4H-carborundum, Pd dopant on a Si site ($\mathrm{Pd_{Si}}$), 4H, Si(h) site, charge state -1, 3 unpaired electrons, free-carrier scattering neglected, defect concentration 1×10²⁰ cm⁻³, directionally averaged / r2SCAN + T-matrix and Boltzmann transport (remark: this method missed its lab check on dopants that give free carriers; leaves out scattering by the defect's spin or reorientation) / lattice thermal conductivity at 300 K (with only the defect's mass change): 179 W/(m K)
amorphous InGaZnO_x (In/Ga/Zn molar ratio 10/1/1), O atom (bonded to 3 In; 3.26 Å from the defect) at interstitial H (charge -1; as a hydroxyl; nearest metals In at 2.6 Å, In at 2.6 Å, In at 2.8 Å, In at 2.9 Å and In at 3.0 Å) / r2SCAN (remark: not checked against measurements; a learned potential made the glass; it may ionize in a larger cell; metals trap two of the electrons, and in HSE06 such forms are almost never as stable as charge +1; includes a lasting rearrangement of the glass; without the cell's charged background, about 0.2 eV higher per unit of positive charge; with the core hole its sign may differ) / initial-state O 1s binding-energy shift (relative to its element's mean in the defect-free film): -0.42 eV / initial-state O 1s binding-energy shift (relative to the same atom without the defect): 0.10 eV
Ru(acac)3 adsorbed on β-Si3N4(0001) with 6.0 F and 6.0 NH per nm², 0.67 intact molecules per nm² / ωB97M-V//r2SCAN+rVV10 (remark: not checked against measurements) / adsorption energy (negative if bound): -0.80 eV
single Ru atom on suspended monolayer h-BN with a B monovacancy, 2% biaxial tension applied / HSE06+rVV10 on r2SCAN+rVV10 geometries (remark: not checked against measurements; leaving the opening costs more) / barrier to pass through the sheet from where it lands: 1.66 eV